First-principles data

tetragonal potassium lanthanum titanium oxide KLaTi2O6 (100) surface (I-42m), 11.1 Å thick film | DFT (PBE) | ⟨dNN⟩: 2.008 angstrom | extent of the slab's atomic coordinates along the surface normal: 10.40 angstrom | shortest interatomic distance d_min: 1.786 angstrom
CuPt-ordered In2AsSb (11-20) surface, 11.1 Å thick film | DFT (PBEsol) | ⟨dNN⟩: 2.673 angstrom | extent of the slab's atomic coordinates along the surface normal: 9.765 angstrom | shortest interatomic distance d_min: 2.608 angstrom
orthorhombic PtNiGeSi (100) surface (Pmn21), 3.6 Å thick film | DFT (PBE) | ⟨dNN⟩: 2.385 angstrom | extent of the slab's atomic coordinates along the surface normal: 2.965 angstrom | shortest interatomic distance d_min: 2.342 angstrom
monoclinic CdZn2SSe2 (010) surface (Cm), 8.1 Å thick film | DFT (PBE) | ⟨dNN⟩: 2.394 angstrom | extent of the slab's atomic coordinates along the surface normal: 6.691 angstrom | shortest interatomic distance d_min: 2.284 angstrom
orthorhombic indium aluminum arsenide In2AlAs3 (100) surface (Imm2), 4.2 Å thick film | DFT (PBEsol) | ⟨dNN⟩: 2.477 angstrom | extent of the slab's atomic coordinates along the surface normal: 2.715 angstrom | shortest interatomic distance d_min: 2.408 angstrom
hexagonal niobium molybdenum nitride NbMoN2 (11-20) surface (P-6m2), 5.8 Å thick film | DFT (PBEsol) | ⟨dNN⟩: 2.070 angstrom | extent of the slab's atomic coordinates along the surface normal: 4.212 angstrom | shortest interatomic distance d_min: 2.011 angstrom
rhombohedral bismuth antimonide BiSb (11-20) surface (R3m), 6.7 Å thick film | DFT (PBE) | ⟨dNN⟩: 2.881 angstrom | extent of the slab's atomic coordinates along the surface normal: 4.222 angstrom | shortest interatomic distance d_min: 2.778 angstrom
O1-CoO2 (P-3m1), 2D sheet, 3L | r2SCAN+D3(BJ) | ⟨dNN⟩: 1.857 angstrom | separation of the outermost nuclei along the surface normal: 10.51 angstrom | average interlayer spacing: 4.319 angstrom
tetragonal silver iron arsenide AgFeAs (001) surface (P4/nmm), 18.3 Å thick film | DFT (PBE) (remark: doubtful) | ⟨dNN⟩: 2.474 angstrom | extent of the slab's atomic coordinates along the surface normal: 16.17 angstrom | shortest interatomic distance d_min: 2.359 angstrom
tetragonal Fe2SeTe (P4mm), 2D sheet, 2L | rev-vdW-DF2 | ⟨dNN⟩: 2.432 angstrom | separation of the outermost nuclei along the surface normal: 9.651 angstrom | average interlayer spacing: 6.197 angstrom
FeB-type MnB (001) surface (Pnma), 4.1 Å thick film | DFT (PBE) (remark: doubtful) | ⟨dNN⟩: 1.880 angstrom | extent of the slab's atomic coordinates along the surface normal: 2.952 angstrom | shortest interatomic distance d_min: 1.655 angstrom
ramsdellite MnO2 (001) surface, 4.6 Å thick film | DFT (PBEsol) (remark: not the ground state) | ⟨dNN⟩: 1.815 angstrom | extent of the slab's atomic coordinates along the surface normal: 4.269 angstrom | shortest interatomic distance d_min: 1.769 angstrom
tetragonal lithium copper oxide LiCuO (110) surface (I4/mmm), 12.0 Å thick film | DFT (PBE) | ⟨dNN⟩: 1.895 angstrom | extent of the slab's atomic coordinates along the surface normal: 10.08 angstrom | shortest interatomic distance d_min: 1.847 angstrom
arsenopyrite (FeAsS), (001) slab, 5.3 Å thick film | DFT (PBEsol) (remark: doubtful) | ⟨dNN⟩: 2.174 angstrom | extent of the slab's atomic coordinates along the surface normal: 3.350 angstrom | shortest interatomic distance d_min: 2.115 angstrom
rhombohedral lithium molybdenum carbide LiMoC2 (11-20) surface (R-3m), 9.2 Å thick film | r2SCAN meta-GGA | ⟨dNN⟩: 1.993 angstrom | extent of the slab's atomic coordinates along the surface normal: 7.896 angstrom | shortest interatomic distance d_min: 1.877 angstrom
orthorhombic GeSiO4 (100) surface (Cmmm), 15.3 Å thick film | r2SCAN meta-GGA | ⟨dNN⟩: 1.775 angstrom | extent of the slab's atomic coordinates along the surface normal: 14.66 angstrom | shortest interatomic distance d_min: 1.681 angstrom
trigonal PtSTe (11-20) surface (P3m1), 5.8 Å thick film | DFT (PBEsol) | ⟨dNN⟩: 2.431 angstrom | extent of the slab's atomic coordinates along the surface normal: 3.753 angstrom | shortest interatomic distance d_min: 2.303 angstrom
tetragonal strontium tin nitride SrSnN2 (100) surface (P4/nmm), 8.0 Å thick film | DFT (PBE) | ⟨dNN⟩: 2.185 angstrom | extent of the slab's atomic coordinates along the surface normal: 6.149 angstrom | shortest interatomic distance d_min: 2.016 angstrom
rhombohedral molybdenum cobalt nickel silicide MoCoNiSi3 (11-20) surface (R3m), 5.7 Å thick film | DFT (PBEsol) | ⟨dNN⟩: 2.288 angstrom | extent of the slab's atomic coordinates along the surface normal: 4.009 angstrom | shortest interatomic distance d_min: 2.245 angstrom
CaMnO3 (Pnma), (100) surface, 5.3 Å film | DFT (PBEsol) (remark: not the ground state) | ⟨dNN⟩: 1.883 angstrom | extent of the slab's atomic coordinates along the surface normal: 4.555 angstrom | shortest interatomic distance d_min: 1.722 angstrom
hexagonal Hg3AsSe3SI (P63mc), 2D sheet, 2L | r2SCAN+D3(BJ) | ⟨dNN⟩: 2.508 angstrom | separation of the outermost nuclei along the surface normal: 8.550 angstrom | average interlayer spacing: 5.078 angstrom
orthorhombic KHg2 intermetallic (Imma), (110) slab, 4.5 Å thick film | DFT (PBE) | ⟨dNN⟩: 3.325 angstrom | extent of the slab's atomic coordinates along the surface normal: 3.796 angstrom | shortest interatomic distance d_min: 3.158 angstrom
rhombohedral iron bromide FeBr3 (R-3), 2D sheet, 2L | rev-vdW-DF2 | ⟨dNN⟩: 2.531 angstrom | separation of the outermost nuclei along the surface normal: 9.073 angstrom | average interlayer spacing: 6.124 angstrom
TiTaRu2 (P4/mmm), (110) surface, 8.8 Å film | DFT (PBE) | ⟨dNN⟩: 2.631 angstrom | extent of the slab's atomic coordinates along the surface normal: 6.758 angstrom | shortest interatomic distance d_min: 2.554 angstrom
tetragonal tantalum niobium carbide TaNbC2 (110) surface (P4/mmm), 6.6 Å thick film | DFT-LDA | ⟨dNN⟩: 2.141 angstrom | extent of the slab's atomic coordinates along the surface normal: 4.585 angstrom | shortest interatomic distance d_min: 2.063 angstrom
trigonal strontium cadmium arsenide SrCd2As2 (0001) surface (P-3m1), 22.0 Å thick film | DFT (PBEsol) | ⟨dNN⟩: 2.768 angstrom | extent of the slab's atomic coordinates along the surface normal: 19.66 angstrom | shortest interatomic distance d_min: 2.614 angstrom
ZrTaSnSe5S, 2D sheet | DFT (PBE) | ⟨dNN⟩: 2.621 angstrom | separation of the outermost nuclei along the surface normal: 3.269 angstrom | lattice parameter along the a axis: 3.688 angstrom | b-axis length: 19.96 angstrom | mean nearest-neighbour (NN) distance of sulfur for a coordination number of 3: 2.578 angstrom | mean nearest-neighbour (NN) distance of selenium for a coordination number of 3: 2.701 angstrom
monoclinic SrSiN2 (010) surface (P21/c), 7.3 Å thick film | DFT (PBEsol) | ⟨dNN⟩: 1.889 angstrom | extent of the slab's atomic coordinates along the surface normal: 5.846 angstrom | shortest interatomic distance d_min: 1.641 angstrom
orthorhombic GeO2 (110) surface (C2221), 4.4 Å thick film | DFT (PBEsol) | ⟨dNN⟩: 1.752 angstrom | extent of the slab's atomic coordinates along the surface normal: 2.448 angstrom | shortest interatomic distance d_min: 1.725 angstrom
hexagonal hafnium zirconium nitride HfZrN2 (11-20) surface (P-6m2), 4.8 Å thick film | DFT (PBE) | ⟨dNN⟩: 2.114 angstrom | extent of the slab's atomic coordinates along the surface normal: 3.059 angstrom | shortest interatomic distance d_min: 2.055 angstrom
tetragonal CrTiCN (110) surface (P4/mmm), 4.2 Å thick film | DFT-LDA (remark: doubtful) | ⟨dNN⟩: 1.951 angstrom | extent of the slab's atomic coordinates along the surface normal: 2.106 angstrom | shortest interatomic distance d_min: 1.870 angstrom
rhombohedral RbLuOS (11-20) surface (R3m), 7.4 Å thick film | DFT (PBE) | ⟨dNN⟩: 2.388 angstrom | extent of the slab's atomic coordinates along the surface normal: 8.331 angstrom | shortest interatomic distance d_min: 2.089 angstrom